crystal; system; functional; remark; nearest-neighbour distance from Ni [Å]
extra Ni atom in phosphosilicate glass with one P to eight Si; charge +2 e, most stable site in each amorphous cell, cell-averaged; r2SCAN; "this method missed its lab check; the glass is a bond-switching model"; 1.88
amorphous AlN with one added Ni atom; charge +3 e, most stable site in each amorphous cell, cell-averaged; r2SCAN; "this method missed its lab check; a learned potential made the glass; charge or spin leaves the guest in some cells"; 1.85